First-principles data

Calculations on barium strontium tin oxide (BaSr₂Sn₃O₉) (P3̄m1) with PBE+D3(BJ) (remark: doubtful: the cell and its end members may not have kept one structure) yield an energy of mixing ΔE_mix (reference states: BaSnO₃ and SrSnO₃, both in space group Pm3̄m) of 1.854 meV per atom.
Calculations on BaSr3Sn4O12 (Im-3m) with rigid-ion Morse (force field) (remark: doubtful: the cell and its end members may not have kept one structure) yield an energy of mixing ΔE_mix (reference states: BaSnO₃ and SrSnO₃, both in space group Pm3̄m) of 0.703 meV per atom.